compound & system & method & remark & result \\
\hline
Al substituting for Ni at the Σ3 (111)[1-10] symmetric tilt grain boundary in CsCl-type NiAl & one antisite atom per 0.57 nm² & DFT (r2SCAN) & not checked against measurements & ΔE_seg for the lowest-energy segregation site, bulk NiAl substitutional reference (negative = attractive) -0.70 eV \\
CoCp2 adsorbed on α-cristobalite SiO2(101) with 4.9 single silanols per nm² & coverage 0.61 per nm², intact & rev-vdW-DF2//r2SCAN+rVV10 & the same calculation in r2SCAN+rVV10 missed its lab check & Ead (negative values indicate attraction to the surface) -0.61 eV \\
aluminium nitride (AlN) & Ta at an interstitial site & DD-RSH-CAM & a lower state may be missing; spin-orbit coupling matters here, and is left out; less sure for a partly filled d or f shell; this method missed its lab check & (0/-) charge transition level above the VBM 5.49 eV; (0/-) charge transition level below the CBM 0.91 eV \\
a free-standing (112) film of 8 cation layers cut from tetragonal (P42/nmc) ZrO2 & indexed on a 3.6 × 3.6 × 5.2 Å cell, with 1 × (O replaced by 2 Cl) on each face per 37 Å² cell & r2SCAN+rVV10 & not checked against measurements; it may have no barrier to the lower form; only metastable & average bond distance of surface chlorine coordinated by 1 cation 2.44 Å; mean QTAIM charge of surface chlorine bonded to 1 cation -0.66 e; ⟨M–O⟩ bond length of 3-coordinated surface O atoms 2.09 Å; mean QTAIM charge of surface O with 3 nearest-neighbour cations -1.29 e \\
gaseous Mo(OH)4 & name: tetrahydroxomolybdenum & B2GP-PLYP-D3(BJ)//ωB97X-D3(BJ) & the singlet is spin-contaminated, so the true gap may differ much & electronic energy difference (singlet minus triplet) 0.32 eV \\
H-covered GaP(001)-2×2 & neutral Al atom on Ga's site, one H on each dimer, 1.18 nm² cell & RPBE//r2SCAN+rVV10 & r2SCAN+rVV10 missed its lab check & segregation energy from the tenth atomic layer to the second atomic layer (negative if favourable) 0.05 eV; segregation energy from the tenth atomic layer to the fourth atomic layer (negative if favourable) 0.00 eV; segregation energy from the tenth atomic layer to the sixth atomic layer (negative if favourable) 0.00 eV; segregation energy from the tenth atomic layer to the eighth atomic layer (negative if favourable) 0.00 eV \\
bare Mo(110) surface & reaction [C5H7O2]* + MoOF4 → F* + [C5H7O2]MoOF3* at a full inhibitor layer of acetylacetone (enol) (bound by Hacac → C5H7O2* + ½ H2; 3.3 per nm²), 1.54 nm² cell & optB88-vdW//r2SCAN+rVV10 & not checked against measurements; from a constrained structure, not a true saddle; the adsorbed precursor is ionized, so this holds only at about one per cell & activation barrier from the adsorbed state 1.19 eV \\
a-In–Ga–Zn–O with cation ratio In:Ga:Zn = 2:1:1 & O atom (bonded to 1 In, 1 Ga and 1 Zn; 3.48 Å from the defect) at interstitial H (charge +1; as a hydroxyl; nearest metals Zn at 2.5 Å, In at 2.7 Å, In at 2.8 Å, In at 3.2 Å and In at 3.2 Å) & HSE06 on r2SCAN geometries & such values missed their lab check; a learned potential made the glass & C_Q(¹⁷O) 5.89 MHz \\
adsorbate-free TiN(100) versus a-Si3N4 with coverages of 4.3 NH2 nm⁻² and 4.3 NH nm⁻² & initial uptake of RuO4 after the inhibitor thiophene (100 Pa; a layer with a one-molecule gap in each cell wherever it stays), precursor at 10 Pa & transition-state theory on rev-vdW-DF2//r2SCAN+rVV10 (no better than guessing on published processes) & this method missed its lab check on sticking probabilities; first steps on ideal surfaces, not a film's selectivity; one patch of a glass that a learned potential made; the limits are for a further step that takes 1 s or no time; the slab has a lower form; this approach missed its lab check on selectivity & lower bound on log₁₀(r_TiN(100)/r_Si3N4) at 350 °C 7.8; upper-bound log10 uptake-rate ratio TiN(100)/Si3N4 at 350 °C 10.1 \\
gas-phase dissociative ionization e⁻ + GaCl3(py) → GaCl2(py)⁺ + Cl + 2 e⁻ & py: pyridine & B2GP-PLYP-D3(BJ)//ωB97X-D3(BJ) & not checked against measurements & thermochemical threshold at 0 K 10.49 eV \\
an O vacancy in amorphous In-Ga oxide (In:Ga = 1:2) & 180-atom sample no. 8 & DD-PBE0 & a learned potential made the glass; not checked against measurements; corrected for the glass's own relaxation; a lower path may be missing & percolation threshold energy for long-range hopping above the most stable site, charge state +2 2.06 eV \\
a-InGaZnO4 (cooling rate 270 K/ps) & Zn atom (bonded to 4 O; 2.60 Å from the defect) at interstitial H (charge -1; as a hydroxyl; nearest metals Zn at 2.6 Å, In at 2.7 Å, In at 2.7 Å, In at 2.7 Å and In at 2.9 Å) & HSE06 on r2SCAN geometries & such values missed their lab check; a learned potential made the glass; it may ionize in a larger cell; metals trap two of the electrons, and in HSE06 such forms are almost never as stable as charge +1 & ⁶⁷Zn quadrupole coupling constant (C_Q) 29.6 MHz \\
gaseous SiH2BrI & name: bromoiodosilane & ωB97X-D3(BJ) & - & Hirshfeld charge of the silicon atom 0.27 e; q_Hirshfeld per H atom -0.06 e; Hirshfeld charge of the bromine atom -0.10 e; Hirshfeld charge of the iodine atom -0.06 e \\
chlorinated m-HfO2(-111) with 2.3 terminal and 6.9 bridging Cl per nm² & etch step *HfCl2 + HCl(g) → *HfCl2-Cl + H (on 1 O) (HCl splitting its H-Cl bond), at a site where one Hf atom starts bonded to O at 1.98, O at 2.03, O at 2.06, O at 2.17, O at 2.31, Cl at 2.42, Cl at 2.73 Å, 1.31 nm² cell & r2SCAN+rVV10 & not checked against measurements; includes the strain of a crowded layer & activation energy from the adsorbed state 2.16 eV; transition state energy with respect to the separated reactants 1.88 eV; Ea,rev 0.13 eV; overall activation energy, taken as the largest climb from any state to a later one 2.16 eV \\
rs-MgO (16-f.u. supercell, 2 Mg replaced with Be) & one quasi-random cell, (111) film at 0% biaxial strain, space group Cm & r2SCAN+rVV10 & not checked against measurements & Mg effective coordination number 5.9; largest magnesium shift from the ideal position 0.12 Å; largest oxygen shift from the ideal position 0.20 Å \\
the C11b MoSi2(110) / 2.8 C atoms per nm² / C11b MoSi2(110) junction & listed from the bottom up, close-packed rows parallel & RPBE & the same calculation in r2SCAN missed its lab check; an idealized interface & work of separation at the weakest cut 2.82 J/m² \\
fragmentation of a C6 chain adsorbed on Ir(111) into surface-bound CCCC and C2 & chain-C6: a chain of bare carbon atoms & rev-vdW-DF2 & - & C–C distance at the transition state (breaking bond) 2.37 Å; imaginary frequency of the transition state (magnitude, rigid slab) 290 cm^-1; Bader charge on the adsorbate in the transition state (net) -1.23 e; ZPE(TS) − ZPE(reactant state) -0.08 eV \\
gas-phase electron–InClI2 collision process yielding the InClI⁺ fragment ion, a neutral I atom and 2 free electrons & - & ωB97M-V//ωB97X-D3(BJ) & not checked against measurements & thermochemical threshold at 0 K 10.23 eV \\
bare Cu(111) surface & reaction [C6H6N]* + HfCp(NMe2)3 → NMe2* + [C6H6N]Hf(C5H5)(NMe2)2 (HfCp(NMe2)3 = (cyclopentadienyl)tris(dimethylamido)hafnium) at a full inhibitor layer of aniline (bound by aniline → C6H6N* + ½ H2; 5.4 per nm²), 1.48 nm² cell, gas at 10 Pa & transition-state theory on r2SCAN+rVV10 & not checked against measurements; a surface atom is drawn up, over an unknown barrier; an inhibitor lifts off the surface, over an unknown barrier; from a constrained structure, not a true saddle; the final products' energy is unknown; with estimated vibrations & log10 of the net turnover frequency in s⁻¹ at 150 °C, neglecting competing reactions -31.7; log10 of the net turnover frequency in s⁻¹ at 250 °C, neglecting competing reactions -26.2; log10 of the net turnover frequency in s⁻¹ at 350 °C, neglecting competing reactions -22.4 \\
reaction of HCl with GeF3–OSiH3 (model compound for oxidized SiGe) that cleaves the Ge–O linkage in aqueous solution & 3 further explicit waters, etchant at 1 mol/L, its parts already together, associative path & ωB97M-V/SMD//B3LYP-D4 & this method missed its lab check & ΔG‡(25 °C, largest rise from reactants or any earlier minimum) 38.5 kJ mol⁻¹; log10 of the Eyring rate constant per bond (s⁻¹) at 25 °C and 1 M preassociated etchant 6.1 \\
amorphous Si3N4 with 4.3 NH2 and 4.3 NH per nm² & etch step (*N)2(*NH)Si(NH2) + HF(g) → (*N)2(*NH)SiF + NH3(g) (HF replacing NH2, with a neighbouring group of the surface as the proton's relay), at the Si that starts bonded to N at 1.71, N at 1.71, N at 1.81 and N at 1.85 Å, whose 1.71 Å bond breaks, 1.16 nm² cell & r2SCAN+rVV10 & its edge-sharing tetrahedra may be unusually reactive; one patch of a glass that a learned potential made; one site of one small amorphous model; other bonds change too; the surface is metastable, as it has a lower form & vibrational zero-point energy of the separated products relative to that of the separated reactants 0.03 eV \\
breaking of the silicon–silicon bond in Si(SiH3)F2-SiH3 (a molecular model of silicon) by the F⁻ anion with the NH4⁺ cation in water & 3 further explicit waters, etchant at 1 mol/L, its parts already together, associative path & ωB97M-V/SMD//B3LYP-D4 & this method missed its lab check; in ωB97M-V/SMD it lies below a neighboring minimum, so is no barrier from that side & Gibbs free energy of TS3 (2 H transfers) relative to the separated reactants at 25 °C 37.1 kJ mol⁻¹ \\
gas-phase reaction Ga(NH2)2(NMe2) → Ga(NH2)2 + NMe2 & - & a collision-limit estimate on r2SCAN-D4//PBE0-D3(BJ) & not checked against measurements & log₁₀ of the upper-bound high-pressure-limit rate coefficient in s⁻¹ at 200 °C -12.2; log₁₀ of the upper-bound high-pressure-limit rate coefficient in s⁻¹ at 300 °C -6.8; log₁₀ of the upper-bound high-pressure-limit rate coefficient in s⁻¹ at 400 °C -2.9 \\
hydroxylated α-Al2O3(0001), with 15.3 bridging OH per nm² & reaction (O)2Al(OiPr)* + H2O → (O)2Al(OH)* + iPrOH (co-reactant's ligand exchange; following O-H* + AlMe2(OiPr) → O-AlMe(OiPr)* + CH4 and then O-H* + O-AlMe(OiPr)* → (O)2Al(OiPr)* + CH4; the grafted Al is bonded to one Al, two O and one OH of the surface), 1.37 nm² cell & transition-state theory on rev-vdW-DF2//r2SCAN+rVV10 & r2SCAN+rVV10 missed its lab check on barriers; the products lie above the transition state & lg(k/s⁻¹), adsorbed state → TS, at 300 °C 9.0; lg(k/s⁻¹), adsorbed state → TS, at 400 °C 9.7 \\